DFT results

When yttrium silver sulfide (YAgS2) (Imma) is calculated with r2SCAN shifted to the HSE06 gap, the zero-frequency electronic refractive index is 2.54, the ε_∞ is 6.46, the refractive index at 589 nm is 2.72, the birefringence in the long-wavelength limit is 0.138, the birefringence at 589 nm is 0.178 and the energy at which direct absorption first reaches 1 per micrometre is 3.26 eV. We ran r2SCAN+rVV10 shifted to the HSE06 gap on Cs2Sn2ICl5 (Amm2) and found that its zero-frequency electronic refractive index is 2.18, its ε_∞ is 4.73, its refractive index at 589 nm is 2.49, its birefringence in the long-wavelength limit is 0.399, its birefringence at 589 nm is 0.619 and its energy at which direct absorption first reaches 1 per micrometre is 1.58 eV. We ran r2SCAN+rVV10 shifted to the HSE06 gap on C3H9AlCl3P (P21/m) and found that its zero-frequency electronic refractive index is 1.65, its ε_∞ is 2.71, its refractive index at 589 nm is 1.67, its birefringence in the long-wavelength limit is 0.016, its birefringence at 589 nm is 0.016 and its Abbe coefficient is 48. When Ba7H12At2 (P-6) is calculated with r2SCAN shifted to the HSE06 gap, the zero-frequency electronic refractive index is 2.04, the ε_∞ is 4.16, the refractive index at 589 nm is 2.12, the birefringence in the long-wavelength limit is 0.013, the birefringence at 589 nm is 0.022 and the Abbe coefficient is 17. When C6H18I4N2Pb (P21/c) is calculated with r2SCAN+rVV10 shifted to the HSE06 gap, the zero-frequency electronic refractive index is 1.99, the ε_∞ is 3.98, the refractive index at 589 nm is 2.11, the birefringence in the long-wavelength limit is 0.051, the birefringence at 589 nm is 0.094 and the Abbe coefficient is 9.4. When C8H20AgBiI5N (P-1) is calculated with r2SCAN shifted to the HSE06 gap + spin-orbit coupling, the zero-frequency electronic refractive index is 2.08, the ε_∞ is 4.33, the refractive index at 589 nm is 2.31, the birefringence in the long-wavelength limit is 0.055, the birefringence at 589 nm is 0.140 and the energy at which direct absorption first reaches 1 per micrometre is 2.54 eV. We ran r2SCAN shifted to the HSE06 gap on CoGeS (P21/c) and found that its zero-frequency electronic refractive index is 4.86, its ε_∞ is 23.6, its refractive index at 589 nm is 4.91, its birefringence in the long-wavelength limit is 0.391, its birefringence at 589 nm is 0.662 and its energy at which direct absorption first reaches 1 per micrometre is 0.86 eV. We ran r2SCAN shifted to the HSE06 gap + spin-orbit coupling on lithium thallium aluminum bromide (LiTlAl2Br8) (P-3) and found that its zero-frequency electronic refractive index is 1.87, its ε_∞ is 3.51, its refractive index at 589 nm is 1.92, its birefringence in the long-wavelength limit is 0.010, its birefringence at 589 nm is 0.012 and its Abbe coefficient is 28.